Calculated properties

Formula, Case, Theory, Remark, Adsorption energy before reaction (negative if bound) [eV], Energy change on going from the separated reactants to the product [eV]
clean InN (101̄0), "reaction GaCl3(g) → GaCl2* + Cl* (dissociative adsorption; GaCl2 goes to the In atom and Cl to the N atom) at two top atoms that face each other across a trough (bare In and bare N), 1.61 nm² cell", rev-vdW-DF2//r2SCAN+rVV10, not checked against measurements; a carrier lies partly on the slab's underside, -3.12, -1.26